Computed values

Au₄Cu₅Zn (space group C2/m) was studied in GGA-PBEsol, where its bulk modulus equals 165 GPa. BaF₈Ra₃ (space group Pm3̄m) was studied in PET-MAD-S 1.6 (machine-learned potential), where its bulk modulus equals 54 GPa. Al₄AsGa₆N₃P₆ (space group C2) was studied in PET-OMAD-S (machine-learned potential), where its bulk modulus equals 100 GPa. Within GGA-PBEsol, H₂LuO₂S₂Y (space group Pm) is found to have a bulk modulus of 77 GPa. Within GGA-PBEsol, Fe3AlGe (space group R-3m) is found to have a bulk modulus of 161 GPa. AgCs₂CuO₂ (space group Fmmm) was studied in r²SCAN, where its bulk modulus equals 26 GPa. Au₂CuTa (space group P4/mmm) was studied in EAM (force field) (remark: doubtful: it relaxed to a cell whose proportions differ from the given one's by over 8%), where its bulk modulus equals 123 GPa. MgAgInS3 (space group Cm) was studied in r²SCAN, where its bulk modulus equals 59 GPa. Within GGA-PBEsol, ordered ZnSe₀.₂₅Te₀.₇₅ (space group P3m1) is found to have a bulk modulus of 53 GPa. BaCaCuPt₃ (space group R3m) was studied in GGA-PBEsol, where its bulk modulus equals 116 GPa. Cu₂GeSe₃TeZn (space group P1) was studied in PET-MAD-S 1.6 (machine-learned potential), where its bulk modulus equals 59 GPa. ordered InP₀.₈Sb₀.₂ (space group I4̄m2) was studied in MACE-MPA-0 (machine-learned potential), where its bulk modulus equals 60 GPa. Within PET-OMat-S (machine-learned potential), ZrTa2Al4 (space group I4/mmm) is found to have a bulk modulus of 128 GPa. Ni₂Sb₂Sr (space group P4/nmm) was studied in PET-OMat-S (machine-learned potential), where its bulk modulus equals 76 GPa. Within GGA-PBEsol, FeAs4 (space group C2/m) is found to have a bulk modulus of 114 GPa. Within PET-MAD-S 1.6 (machine-learned potential), Pd₃Ta (space group P2₁/m) is found to have a bulk modulus of 195 GPa.